DFT results

compound & space group & method & remark & result \\
\hline
orthorhombic AlCrTa$_{2}$O$_{8}$ & Cmm2 & PBE0 & - & calculated lowest direct bandgap 5.09 eV; calculated density 7.46 g/cm^3; decomposition energy ΔE$_{d}$ (compound minus competing phases) 21 meV per atom \\
trigonal ordered WTe$_{0.5}$S$_{1.5}$ & P3m1 & DFT-HSE06 & - & calculated lowest direct bandgap 1.26 eV; calculated E$_{g}$ (with SOC) 0.78 eV \\
orthorhombic Si$_{2}$ON$_{2}$ & Cmc2$_{1}$ & DFT-HSE06 & - & calculated lowest direct bandgap 6.60 eV \\
orthorhombic ordered Sn$_{0.5}$Ge$_{0.5}$Se & Pmc2$_{1}$ & DFT-HSE06 & - & calculated lowest direct bandgap 1.48 eV; calculated E$_{g}$ (with SOC) 1.10 eV \\
Mg4GeBiI & P-3m1 & DFT-HSE06 & - & calculated lowest direct bandgap 1.54 eV \\
monoclinic La$_{5}$Al$_{3}$Ti$_{3}$O$_{18}$ & C2/m & DFT-HSE06 & - & calculated lowest direct bandgap 4.28 eV; calculated density 5.96 g/cm^3; decomposition energy ΔE$_{d}$ (compound minus competing phases) 27 meV per atom \\
tetragonal Mg$_{2}$PdTe$_{2}$ & I$\bar{4}$2d & DFT-HSE06 & - & calculated lowest direct bandgap 0.65 eV; calculated E$_{g}$ (with SOC) 0.51 eV \\
rhombohedral Pr$_{2}$CCl$_{2}$ & R$\bar{3}$m & r²SCAN+rVV10 & 4f levels left out & calculated lowest direct bandgap 0.79 eV \\
KNb13O33 & P1 & DFT-HSE06 & - & calculated lowest direct bandgap 3.68 eV \\
tetragonal BaSr$_{2}$SiO$_{5}$ & I4/mcm & DFT-HSE06 & - & calculated lowest direct bandgap 5.45 eV; calculated density 5.22 g/cm^3; decomposition energy ΔE$_{d}$ (compound minus competing phases) 10 meV per atom \\
T2-MgAl$_{2}$C$_{2}$ & P$\bar{3}$m1 & DFT-HSE06 & - & calculated lowest direct bandgap 3.84 eV \\
orthorhombic W$_{3}$SeS$_{5}$ & Cmc2$_{1}$ & DFT-HSE06 & - & calculated lowest direct bandgap 1.69 eV \\